gas-phase dissociative electron attachment e⁻ + CuCp(py) → Cu(py) + Cp⁻, py: pyridine by B2GP-PLYP-D3(BJ)//ωB97X-D3(BJ) (remark: not checked against measurements) -> thermochemical onset at 0 K 1.60 eV
NbAs (I41md), freestanding 1.18-nm-thick (001)-oriented thin film, thickness: 8 atomic layers, termination: asymmetric (Nb on top), adsorbate: H (ordered, top side only), coverage: 8.3 atoms/nm² by DFT-r2SCAN (remark: magnetic here, unlike the bulk, perhaps spuriously) -> adsorbate height h_H measured from the film's topmost atom 1.14 Å, closest contact distance from adsorbed hydrogen to any niobium atom 2.08 Å
the aqueous reaction CH3C(O)OOH + SiH(OH)(SiH3)2 → CH3COOH + SiH(OH)(SiH3)(OSiH3), undissociated molecules at 1 mol/L in pure water, no explicit solvent by LC-ωPBE-D3(BJ)/SMD//B3LYP-D4 (remark: checked against only a few measurements) -> free energy of reaction ΔG_r (T = 25 °C) -520.6 kJ/mol
gaseous AuI2, name: gold diiodide by r2SCAN-D4//ωB97X-D3(BJ) (remark: not checked against measurements; includes a large, rough spin-orbit shift) -> adiabatic electron affinity E_ea 3.70 eV
Fe (Im-3m), substitutional Mn (Fe site) at the 1/2⟨111⟩ dislocation of screw character, b = 1/2⟨111⟩, ξ ∥ ⟨111⟩, defect repeated periodically every 7.4 Å along the line by r2SCAN on RPBE geometries (remark: this method missed its lab check; relaxed with another moment than this method's; the guest's moment changes sign between sites or methods; functionals differ widely in iron) -> defect–dislocation interaction energy, with attraction counted as positive 0.02 eV
amorphous Ga-Zn mixed oxide with a molar Ga-to-Zn ratio of 1:1, Ga atom (neighbours O at 1.82, 1.83, 1.84 and 2.10 Å; nearest metal Ga at 2.83 Å; 2.32 Å from the defect) at an O vacancy (charge +1; the missing O was bonded to 3 Ga; nearest metals Ga at 1.9 Å, Ga at 2.3 Å, Zn at 2.8 Å, Ga at 3.0 Å and Zn at 3.4 Å) by LAK on r2SCAN geometries (remark: a learned potential made the glass; this form is never the stable one in HSE06) -> l = 0 component of the spin population in the atom's PAW augmentation sphere 0.002 electrons, spin-up minus spin-down p occupancy of the atom's PAW sphere 0.002 electrons, atomic d spin population ρ_d within the PAW radius 0.002 electrons
AlN(0001), with NH2 on three in four of the top Al atoms and NH3 on the rest, etch step *Al + *NH2 + HF(g) + HF(g) → *Al-F + HF(g) + NH3(g) (HF turning NH2 into NH3, with a second HF as the proton's relay), 1.00 nm² cell by r2SCAN+rVV10 (remark: not checked against measurements; a higher saddle may lie on the way; the polar slab has an unscreened field; the saddle covers only a later part of the step) -> energy barrier measured from the path's initial state 1.75 eV, transition-state energy relative to the separated reactants 0.01 eV
4H-SiC, complex of the Si vacancy and a N atom occupying a C lattice site (V_Si–N_C), 4H polytype, charge -1, spin 1, on the hexagonal site of C and the quasi-cubic site of Si, about Cs symmetry, nucleus: Si with 4 C at 1.82 to 1.92 Å, 3.67 Å from the atom with the most spin by PBEsol on HSE06 geometries (remark: the isotropic part lacks core polarization) -> Fermi-contact hyperfine coupling a for silicon-29 8.67 MHz, anisotropic part b of the silicon-29 hyperfine interaction (where A∥ = a + 2b) 0.04 MHz
detachment of acac from SiH3 in SiH3OC(CH3)(CHC(CH3)(O))* on Mo(321), with both fragments remaining adsorbed, acac: acetylacetonate by harmonic transition-state theory on r2SCAN+rVV10//rev-vdW-DF2 (remark: the same calculation in rev-vdW-DF2 missed its lab check on barriers; it probably has a faster way to split) -> log10 of the reverse rate constant in s⁻¹ at 300 °C, per site at unit coverages -2.7, log10 of the reactive uptake coefficient per gas-surface collision at T = 300 °C 0.0
zinc-blende InAs (F-43m), Sn on As's site by r2SCAN+rVV10 (remark: this charge state isn't settled) -> QTAIM charge of the Sn atom with the defect in the +1 charge state -0.15 e
glassy HfAl2O5, one He atom, single-cell bottleneck in a ring containing 2 aluminum, 2 hafnium and 4 oxygen atoms, center-to-nearest-atom distance 1.59 Å in the pristine glass, closest approach 1.99 Å between He and O by r2SCAN+rVV10 (remark: not checked against measurements; a learned potential made the glass) -> activation energy of permeability (peak of the lowest-barrier path across the glass, gas-phase reference) 1.67 eV, migration barrier from the lowest-energy site to the highest saddle point on the most favorable path through the glass 1.40 eV, zero-point vibrational energy correction to the permeation barrier height 0.08 eV
the gas-phase dissociative ionization e⁻ + TiCl(OH)2 → TiCl(OH) + OH⁺ + 2 e⁻ by PBE0-D3(BJ)//ωB97X-D3(BJ) (remark: not checked against measurements) -> thermochemical onset at 0 K 17.87 eV
HN(CH3)2 adsorbed on Si-terminated MnP-type RhSi(011) (axes b < a < c) by rev-vdW-DF2 -> adsorption-induced change in zero-point energy 0.09 eV, net adsorbate charge (Bader partitioning of the electron density) -0.01 e, adsorption-induced work function shift Δφ for a surface area of 1.58 nm² per adsorbate -0.87 eV, harmonic ν_max of the adsorbate 3280 1/cm
OH on a free-standing graphene monolayer, 0.77 intact molecules per nm² by r2SCAN+rVV10 -> Bader net charge on the adsorbed molecule or its fragments -0.46 e, work function change upon adsorption 0.35 eV, absolute net spin population of the adsorbate from Hirshfeld analysis 0.05 μ_B
non-crystalline In–Ga–Zn oxide with [In]:[Ga]:[Zn] = 10:1:1, In atom (bonded to 5 O; 2.57 Å from the defect) at interstitial H (charge -1; as a hydroxyl; nearest metals In at 2.4 Å, In at 2.5 Å, In at 2.6 Å, In at 2.7 Å and In at 2.9 Å) by DFT-r2SCAN (remark: not checked against measurements; a learned potential made the glass; the structure isn't a minimum in HSE06; it may ionize in a larger cell; metals trap two of the electrons, and in HSE06 such forms are almost never as stable as charge +1; includes a lasting rearrangement of the glass; without the cell's charged background, about 0.2 eV higher per unit of positive charge; with the core hole its sign may differ) -> In 1s XPS binding energy shift (initial-state approximation) referenced to the mean of all In sites in the defect-free film 0.16 eV, initial-state ΔBE(In 1s) vs. the same atom without the defect 0.11 eV
surface reaction RuCl2(CO)3(ads) + Zn(C2H5)(ads) → Zn(C2H5)Cl(ads) + RuCl(CO)3(ads) on Ru(0001) by harmonic transition-state theory on r2SCAN+rVV10//rev-vdW-DF2 (remark: the same calculation in rev-vdW-DF2 missed its lab check on barriers; only an estimate, as no saddle converged; a reactant or product has no intact minimum) -> log₁₀(k_1/s⁻¹), forward step, per site with θ = 1 for each adsorbed reactant, T = 200 °C 3.3, log₁₀(k_1/s⁻¹), forward step, per site with θ = 1 for each adsorbed reactant, T = 300 °C 4.9, log₁₀(k_1/s⁻¹), forward step, per site with θ = 1 for each adsorbed reactant, T = 400 °C 5.9
chain-C6 adsorbed on Rh(211), chain-C6: a chain of bare carbon atoms by optB88-vdW//rev-vdW-DF2 (remark: the same calculation in rev-vdW-DF2 missed its lab check) -> E_f (vs. CH4(g), H2(g)) 9.14 eV
Sm-type Li by PBEsol + Boltzmann transport -> ρ_ph along the a axis at 673 K 23.8 μΩ cm, ρ_ph along the c axis at 673 K 22.6 μΩ cm, phonon-limited electrical resistivity at 673 K, averaged over directions 23.4 μΩ cm
diamond-structure Ge (Fd-3m) in which Al replaces 1.56% of the atoms (N_Al = 6.8×10²⁰ cm⁻³), non-SOC calculation, ordered array of neutral impurities, host at its undoped r2SCAN lattice constants, conduction band edge defined at L by HSE06 on r2SCAN geometries (remark: not checked against measurements) -> energy of the Γ valley above the CBM (undoped) -0.042 eV, doping-induced shift of the Γ valley relative to the conduction band edge 0.032 eV, E_c(0.81 ΓX) − E_CBM in the undoped host 0.322 eV, Δ-valley shift with respect to the CB edge due to doping (valley at 0.81 of Γ→X) -0.021 eV
the reaction CH3CH(CH2)NC(CH3)NCH(CH3)CH3* + O* → CH3CH(CH)NC(CH3)NCH(CH3)CH3* + OH* on Co(0001) by rev-vdW-DF2 -> stretched C-H bond length in the TS geometry (bond breaking) 1.50 Å, hydrogen-oxygen distance in the activated complex (bond being formed) 1.27 Å, absolute value of the transition-state imaginary frequency, frozen slab 1601 1/cm, net atomic Bader charges summed over the adsorbate in the transition state -1.76 e, ZPE correction to the forward barrier -0.15 eV
BN (F-43m), S atom occupying a N lattice site (S_N), defects of charge +1, ignoring scattering from mobile carriers by r2SCAN + T-matrix and Boltzmann transport (remark: this method missed its lab check on dopants that give free carriers; the defect's scattering is probably a little low) -> defect concentration n_d that lowers κ_L by 10% at 300 K 1.2e+19 per cm³, defect concentration n_d that lowers κ_L by 50% at 300 K 2.3e+20 per cm³
non-crystalline In–Ga–Zn oxide with [In]:[Ga]:[Zn] = 2:1:2, In atom (bonded to 4 O; to 5 O without the defect; 2.22 Å from the defect) at an O vacancy (charge 0; the missing O was bonded to 1 In, 1 Ga and 1 Zn; nearest metals Ga at 1.5 Å, Zn at 1.6 Å, In at 2.2 Å, Zn at 3.3 Å and Zn at 3.4 Å) by LAK on r2SCAN geometries (remark: such values missed their lab check, which had only other elements; a learned potential made the glass) -> ¹¹⁵In C_Q 214 MHz
reaction O2* → 2 O* on N-terminated ε-TaN(10-11) by harmonic transition-state theory on rev-vdW-DF2 (remark: this method missed its lab check on barriers; probably too high; it probably has a faster way to split; no saddle, as the path falls straight to the products; a reactant or product has no intact minimum) -> log10 of the reverse rate constant in s⁻¹ at 300 °C, per site at unit coverages -25.7
hydrogen-occupied oxygen vacancy (one H) in a-In-Ga-Zn-O, metal atomic ratio In:Ga:Zn = 1:1:4, -1 charge state, H–Ga and H–Zn bond lengths 1.65 and 1.72 Å, shortest H···O distance 2.79 Å by DFT-r2SCAN (remark: a learned potential made the glass; this method's wavenumbers just missed their lab check) -> highest H vibrational frequency in the harmonic approximation 1683 1/cm, Q_B(H) -0.45 e